Task: estimate the PET-MAD-S 1.6 (machine-learned potential) result for Sc4AuIn3 (No. 123).
Answer: formation energy per atom -0.6 eV atom⁻¹

Task: estimate the GGA-PBEsol result for TaRuO4 (No. 65) (remark: doubtful).
Answer: V/N 11 A^3/atom

Task: estimate the HSE result for fluorite-type PtSn2.
Answer: density of states N(E) averaged over approximately EF ± 0.2 eV 0.258 states/eV per atom and Fermi velocity averaged over the Fermi surface 11.09 10⁵ m/s

Q: What does r²SCAN give for CaF2-type CoSi2 (-1% biaxial strain in the (111) plane)?
A: The theoretical electronic band gap is 0.0 eV.